With HSE06 with spin-orbit coupling where it matters, averaged at 300 K, over all directions, we obtain for CuMg2InSe4 [Cm] an average effective mass of holes with the HSE06 hybrid functional of 0.79 m_0.